DFT results

crystal; symmetry; method; calculated bandgap energy [eV]
ZrNbO₄F; Cc, No. 9; HSE06; 4.60